| compound | space group | functional | remark | bulk modulus [GPa] |
|---|---|---|---|---|
| ZrRh2 | Pnma | MACE-MPA-0 (machine-learned potential) | - | 197 |
| SrRuIrGa2 | I-4m2 | PET-OMat-S (machine-learned potential) | - | 68 |
| Ti2NiAu | P4mm | SevenNet-0 (machine-learned potential) | - | 143 |
| LaPrSc2Pt4Ge4 | C2/m | MACE-MPA-0 (machine-learned potential) | - | 100 |
| Cr2CuN | Pmmn | PBEsol | - | 228 |
| SrZnGe | P-6m2 | PBEsol | - | 51 |
| Mg2Zn3S2O3 | P1 | HSE06 | - | 102 |
| MnIr4 | I4/m | MACE-MPA-0 (machine-learned potential) | not the ground state | 326 |